Calculated properties

We ran DFT-r2SCAN on Hf4ZnIn2 (Cmmm) and found that its product of resistivity and electron mean free path along the least favourable axis is 56.7 ×10⁻¹⁶ Ω m². We ran DFT-r2SCAN on HfRhPdAu intermetallic (Pmmm) and found that its product of resistivity and electron mean free path along the least favourable axis is 56.5 ×10⁻¹⁶ Ω m². When CrTi2Te6 (chromium titanium telluride) (C2/m) is calculated with r2SCAN+rVV10, the product of resistivity and electron mean free path along the least favourable axis is 89.6 ×10⁻¹⁶ Ω m². When Cu2Te3 (copper telluride) (C2/m) is calculated with r2SCAN+rVV10, the product of resistivity and electron mean free path along the least favourable axis is 27.5 ×10⁻¹⁶ Ω m². When Au5Bi4 (I4/mmm) is calculated with DFT-r2SCAN, the product of resistivity and electron mean free path along the least favourable axis is 20.8 ×10⁻¹⁶ Ω m². When Ta4Nb2Ga3C3 (tantalum niobium gallium carbide) (C2/c) is calculated with DFT-r2SCAN, the product of resistivity and electron mean free path along the least favourable axis is 35.4 ×10⁻¹⁶ Ω m². When Zr3Rh2PdZn2Al (Amm2) is calculated with DFT-r2SCAN, the product of resistivity and electron mean free path along the least favourable axis is 20.1 ×10⁻¹⁶ Ω m². We ran DFT-r2SCAN on Rb8Au5Br (rubidium gold bromide) (I-4) and found that its product of resistivity and electron mean free path along the least favourable axis is 119 ×10⁻¹⁶ Ω m². We ran r2SCAN+rVV10 on 6R-tantalum diselenide (R3m) and found that its product of resistivity and electron mean free path along the least favourable axis is 155 ×10⁻¹⁶ Ω m² and its degree of transport spin polarisation is 3 %. We ran DFT-r2SCAN on CoPtGe (cobalt platinum germanide) (P21/m) and found that its product of resistivity and electron mean free path along the least favourable axis is 18.2 ×10⁻¹⁶ Ω m² and its degree of transport spin polarisation is 63 %. When HfZrC (hafnium zirconium carbide) (C2/m) is calculated with DFT-r2SCAN, the product of resistivity and electron mean free path along the least favourable axis is 27.5 ×10⁻¹⁶ Ω m². We ran DFT-r2SCAN on Bi2HgNpO8 (bismuth mercury neptunium oxide) (Cmmm) and found that its product of resistivity and electron mean free path along the least favourable axis is 63.7 ×10⁻¹⁶ Ω m². We ran DFT-r2SCAN on LaMg2CuAu4 intermetallic (R-3m) and found that its product of resistivity and electron mean free path along the least favourable axis is 23.4 ×10⁻¹⁶ Ω m². We ran r2SCAN+rVV10 on Au2AgSiTe4 (I-42m) and found that its product of resistivity and electron mean free path along the least favourable axis is 32.6 ×10⁻¹⁶ Ω m². When Sc5Pd4Zn (P4/mmm) is calculated with DFT-r2SCAN, the product of resistivity and electron mean free path along the least favourable axis is 11.2 ×10⁻¹⁶ Ω m². We ran DFT-r2SCAN on LuFe6Ge6 (P6/mmm) and found that its product of resistivity and electron mean free path along the least favourable axis is 26.9 ×10⁻¹⁶ Ω m².